With r2SCAN, we obtain for Ag5Al7 (P2/m) a unit-cell parameter a of 5.836 Å, a b of 3.927 Å and a lattice constant c of 9.058 Å.